First-principles data

RPBE on rescaled rev-vdW-DF2 geometries gives a single Mo-for-Co substitution 4.1 Å under the mixed Al–Co termination of CoAl(110) (remark: the same calculation in rev-vdW-DF2 missed its lab check on pure metals) an incorporation energy of Mo in place of Co with respect to crystalline Mo and ferromagnetic crystalline Co of 2.20 eV.

r2SCAN+rVV10 gives the band of the C-C stretch of CH bonded to two C and Ru (mixed with the skeletal bend at Ru bonded to five C and three Si; the lower in wavenumber of 2 such; one mode per cell) at the reacting site after the step Si-H* + RuCp2 → Si-Ru(C5H5)* + CpH on (2×1)-reconstructed Si(100) surface with each dimer atom capped by a single H (1.2 nm² cell) (remark: the product may have lower forms) an average length of the bonds undergoing the stretching vibration of 1.430 angstrom, a Cartesian interatomic force constant along the bond of 27.6 eV/Å² and a contribution of the assigned motion to the band of 67 %.

ωB97M-V/SMD//B3LYP-D4 predicts that Si-O bond breaking by H2O in the water-solvated Si(OH)3-OSi(OH)3 cluster model of SiO2 (1 further explicit water, in pure water, associative path) (remark: this method missed its lab check) has an electronic energy of the reactant complex relative to the isolated reactants of -50.4 kJ mol⁻¹, a relative electronic energy of TS1 (Si–O bond forming, separated reactants = 0) of -0.4 kJ mol⁻¹, an electronic energy of INT (adduct) relative to infinitely separated reactants of -4.6 kJ mol⁻¹, a ΔE_el(TS2, Si–O cleavage + 2 H transfers) vs. separated reactants of 45.3 kJ mol⁻¹ and a ΔE_elec of the product complex vs. separated reactants of -30.5 kJ mol⁻¹.

r2SCAN+rVV10 predicts that the reaction Si-N + NH3 → Si-NH2 + H-N of one molecule with one Si-N bond in Si-rich a-SiN:H with 13 at.% H (Si52N56H16 model) (at one 1.71 Å bond picked as typical, with the attacked Si bonded to 1 H and 3 N, and the leaving N to 3 Si at angles of 115° and 118° to the bond) (remark: this method missed its lab check on reaction energies; the glass is a bond-switching model; other bonds change too; the attacked bond doesn't fully break; includes a lasting rearrangement of the glass) has a Gibbs energy of reaction Δ_rG (25 °C, all partial pressures 1 bar) of 2.14 eV, a Gibbs energy of reaction Δ_rG (400 °C, all partial pressures 1 bar) of 2.78 eV and a Gibbs energy of reaction Δ_rG (900 °C, all partial pressures 1 bar) of 3.61 eV.

binary-encounter-Bethe (BEB) theory on Hartree-Fock orbitals with an ωB97M-V threshold gives gaseous InMe2Et (name: ethyldimethylindium) (remark: not checked against measurements) an electron-impact TICS at 70 eV of 16.0 Å², an electron-impact TICS at 100 eV of 15.6 Å², an electron-impact TICS at 200 eV of 12.4 Å², an electron-impact TICS at 500 eV of 7.40 Å² and an electron-impact TICS at 1000 eV of 4.52 Å².

ωB97M-V//ωB97X-D3(BJ) predicts that dissociative ionization of gaseous WHF4 into WF4 + H⁺ + 2 e⁻ by electron impact (remark: not checked against measurements) has a thermochemical threshold at 0 K of 15.73 eV.

transition-state theory on ωB97M-V//r2SCAN+rVV10 gives the reaction SiMe(NMe2)3 → SiMe(NMe2)2* + NMe2* (SiMe(NMe2)3 = tris(dimethylamino)(methyl)silane) on amorphous Al2O3 with 7.2 OH per nm² (1.11 nm² cell, gas at 10 Pa) (remark: r2SCAN+rVV10 missed its lab check on sticking probabilities; a lower path may exist; one patch of a glass that a learned potential made; other bonds change too; the slab has a lower form; with estimated vibrations) a log10 of the net rate per site in s⁻¹ at 150 °C, ignoring competing reactions of -13.2, a log10 of the net rate per site in s⁻¹ at 250 °C, ignoring competing reactions of -11.8, a log10 of the net rate per site in s⁻¹ at 350 °C, ignoring competing reactions of -10.8 and a log10 of the net rate per site in s⁻¹ at 450 °C, ignoring competing reactions of -10.3.

PBEsol ΔSCF on r2SCAN+rVV10 geometries gives an F atom (no bond to the surface; accepting 3 H bonds from N) of reacted XeF2 (split into Xe (with no bond to the surface), F (with no bond to the surface) and F (on Al)) on AlN(0001) slab with a mixed top termination of 75% Al–NH2 and 25% Al–NH3 (coverage 1.00 per nm²) (remark: not checked against measurements; the slab has an unscreened polarization field; other products may be lower) a ΔBE(F 1s) vs. F bonded to Xe in XeF2(g) of -5.11 eV.

RPBE-D3(0) on r2SCAN+rVV10 geometries gives one O2 molecule on freestanding N-doped porous graphene (pore of one missing six-atom ring, 6 substitutional N atoms at the rim) (at the transition state for passing through) a total spin magnetic moment of 2 Bohr magnetons.

harmonic transition-state theory on RPBE//rev-vdW-DF2 predicts that the reaction CO2* → CO* + O* on Ru(0001) precovered with 5.9 CO per nm² (1.02 nm² cell) has a log10 of the reverse rate coefficient in s⁻¹ per surface site at 300 °C, for unit coverages of the reacting species of -0.9.

HISS predicts that a substitutional fluorine impurity (F_O) in amorphous Ga2O3 (remark: a learned potential made the glass; not checked against measurements) has a standard deviation of the (+1/-1) charge transition level over sites of 0.22 eV.

r2SCAN on r2SCAN+rVV10 geometries gives a C atom (bonded to 2 H and 2 C; one of 2 alike) of intact adsorbed BuSH on bare CoSi2(111), ending in a Si-Co-Si trilayer (coverage 0.91 per nm²) (remark: the hole is probably overscreened in this small cell) a Bader charge on core-ionised C, counting the hole's positive charge of -1.07 e and a ΔN_Bader of the adsorbate (core-hole state minus ground state, overestimates charge transfer) of 0.33.

ωB97M-V//ωB97X-D3(BJ) predicts that the gas-phase dissociation Sn(OH)(Me-amd) → Sn(OH) + Me-amd (Me-amd: N,N'-dimethylacetamidinato) (remark: not checked against measurements) has a ΔE_diss(0 K) of 3.48 eV.

r2SCAN with HSE06 band edges predicts that tantalum replacing boron (Ta_B) in c-boron phosphide has a most positive stable charge of 2 e and a lowest thermodynamically stable charge state of 0.00 e.

LAK on r2SCAN geometries predicts that an O atom (bonded to 4 In; 2.67 Å from the defect) at an O vacancy holding two H (charge 0; as two H on metals; the missing O was bonded to 3 In and 1 Ga; nearest metals In at 2.2 Å, In at 2.2 Å, In at 2.2 Å, Ga at 2.3 Å and In at 3.1 Å) in amorphous In-Ga-Zn oxide (In:Ga:Zn = 4:1:1) (remark: such values missed their lab check; a learned potential made the glass) has a ¹⁷O quadrupolar coupling constant C_Q of -1.93 MHz.

ωB97X-D3(BJ) gives gaseous Ti(NCO)(OMe)3⁻ (doublet, anion of: (isocyanato)trimethoxotitanium) a maximum O-Ti-O angle of 120 °.

RPBE ΔSCF on r2SCAN+rVV10 geometries gives a Si atom (in C3H9Si; bonded to 3 C, and to O of the surface) of reacted SiMe3Cl (split into C3H9Si (on O) and Cl (on Mo)) on half-monolayer (2×1) phase of O in triply coordinated sites on Mo(110) (coverage 0.89 per nm²) (remark: not checked against measurements; other products may be lower) a Si 2p3/2 XPS chemical shift vs. Si bonded to 3 C and Cl in TMCS vapor with the work function of the adsorbate-free surface added of -1.04 eV.

ωB97M-V/C-PCM//B3LYP-D4 predicts that Si–O bond cleavage by aqueous HF2⁻ in the low-k organosilicate cluster model Si(CH3)3-OH (3 further explicit waters, etchant at 1 mol/L, direct path with no adduct) (remark: this method missed its lab check) has an overall free-energy barrier ΔG‡ (25 °C, largest climb from the reactants or any earlier minimum) of 94.8 kJ mol⁻¹ and a log10 of the Eyring rate constant per bond (s⁻¹) at 25 °C and 1 M etchant of -3.8.

PBE0-D3(BJ)//ωB97X-D3(BJ) predicts that the gas-phase dissociative ionization e⁻ + Ru(CO)3(CNMe) → Ru(CO)3⁺ + CNMe + 2 e⁻ (CNMe: methyl isocyanide) (remark: not checked against measurements) has a thermochemical threshold at 0 K of 9.56 eV.

ωB97M-V//ωB97X-D3(BJ) gives the gas-phase dissociative ionization e⁻ + Te(NH2)(NEtMe) → Te(NH2)⁺ + NEtMe + 2 e⁻ (remark: not checked against measurements; a ground state's spin is unsure) a thermochemical threshold at 0 K of 9.95 eV.

optB86b-vdW on r2SCAN geometries predicts that Na solute in ZrN (zirconium nitride) (Fm-3m) (rich limits set by the pure elements or spontaneous vacancies, ignoring other compounds) (remark: not checked against measurements) has a Zr-rich equilibrium activation enthalpy of interstitial diffusion, with its most stable site as the zero of energy of 8.03 eV and a N-rich equilibrium activation enthalpy of interstitial diffusion, with its most stable site as the zero of energy of 10.85 eV.

DFT (r2SCAN) predicts that the fluorine–fluorine complex (F_O–F_i) in monoclinic zirconia (charge 0, on the O site with 3 Zr at 2.05 to 2.16 Å) (remark: such values missed their lab check, which had only other elements) has an initial-state Zr 3d core-level binding energy shift relative to the pristine crystal for an atom 1.9 Å from the defect center of 0.40 eV, an initial-state Zr 3d core-level binding energy shift relative to the pristine crystal for an atom 2.1 Å from the defect center of 0.55 eV, an initial-state Zr 3d core-level binding energy shift relative to the pristine crystal for an atom 2.6 Å from the defect center of 0.18 eV, an initial-state Zr 3d core-level binding energy shift relative to the pristine crystal for an atom 3.3 Å from the defect center of 0.10 eV and an initial-state Zr 3d core-level binding energy shift relative to the pristine crystal for an atom 4.8 Å from the defect center of 0.17 eV.

HSE06 on r2SCAN geometries gives an O atom (bonded to 1 In and 2 Zn at 1.84 to 2.09 Å) in amorphous In-Ga-Zn oxide (In:Ga:Zn = 2:1:3) (defect-free, quenched sample 2) (remark: such values missed their lab check; a learned potential made the glass) a ¹⁷O quadrupolar coupling constant C_Q of 5.77 MHz.

LAK on r2SCAN geometries predicts that a Zn atom (bonded to 4 O at 1.89 to 2.08 Å) in gallium zinc oxide (amorphous, 1 Ga per 2 Zn) (defect-free, quenched sample 1) (remark: such values missed their lab check; a learned potential made the glass) has a ⁶⁷Zn quadrupole coupling C_Q (eQV_zz/h) of 17.8 MHz.